Simulation summary

Crystal & Symmetry & System & Theory & Remark & Result \\
\hline
HfSnSe2Te2 & P-3m1 & -3.6% uniaxial deformation along [0001] & HSE12s & - & calculated Eg 0.00 eV \\
RuPSe & P21/c & - & rev-vdW-DF2 & without LO-TO splitting & highest optical phonon frequency at Γ 381 cm^-1 \\
RuRh3 & P4/mmm & - & PET-OMat-S (machine-learned potential) & - & bulk modulus 259 GPa \\
KLiPdCl6 & P312 & (11-20)-plane biaxial strain: -2.4%, cell clamped out of plane & mBEEF & - & strain-induced change in total energy 5.582 meV atom⁻¹; avg. in-plane stress (+ = tension) -1.193 GPa \\
CsKPdCl4 & Pmmm & -1.5% isotropic strain within the (001) plane & r2SCAN meta-GGA & - & strain-induced change in total energy 1.345 meV atom⁻¹; avg. in-plane stress (+ = tension) -0.442 GPa \\
Y2VFeO2Se4 & C2/m & - & AM05+U & - & N(E) within ~0.4 eV of EF 0.157 states/eV per atom; spin polarisation near the Fermi level 71.98 %; largest atomic spin magnetic moment 3.056 μ_B \\
chalcopyrite NaPN2 & I-42d & - & DFT (PBEsol) & - & ε(0) 9.8 \\
CdZn3O4 & Pmm2 & - & r2SCAN meta-GGA & without LO-TO splitting & highest optical phonon frequency at Γ 542 cm^-1 \\
B3N2P & I-4m2 & - & PET-MAD-S 1.6 (machine-learned potential) & - & formation energy from the elements -0.60 eV/atom \\
beta-TaNO & P21/c & +1.6% biaxial strain in the (010) plane & r2SCAN meta-GGA & - & strain-induced change in total energy 8.888 meV atom⁻¹; avg. in-plane stress (+ = tension) 8.163 GPa \\
CsAuTe2Se & C2/c & - & PET-OMat-S (machine-learned potential) & - & VRH shear modulus G 4.16 GPa; VRH Young's modulus 11.05 GPa; max. Γ phonon freq. (computed cell) 182.5 cm^-1; alloy formation enthalpy from the C2/c parent compounds CsAuSe3 and CsAuTe3 5.461 meV atom⁻¹; Poisson's ratio (Voigt–Reuss–Hill average) 0.330; longitudinal wave velocity of the polycrystalline aggregate 1.727 km/s \\
TaRhRuCu & F-43m & - & OFR2 & - & cell volume per atom 14.1 Å3/atom \\
InTa3B8 & P6/mmm & - & HSE06 hybrid DFT & - & cell volume per atom 10.4 Å3/atom \\
Zr2ZnN & R-3m & - & DFT (PBEsol) & - & frequency of the lowest Γ-point optical mode (negative values denote imaginary frequencies) 123.5 cm^-1; phonon-limited basal-plane resistivity at 300 K 39.39 uOhm cm; phonon-limited electrical resistivity ρc at 300 K 52.85 uOhm cm; electron-phonon coupling constant λ 0.588; electronic MFP λe (T = 300 K) 3.672 nm \\
PtSSe & R-3m & - & rVV10 & - & cell volume per atom 21.1 Å3/atom \\
Ba4Tl3InBi3As & Cm & - & DFT (PBEsol) & - & cell volume per atom 37.1 Å3/atom \\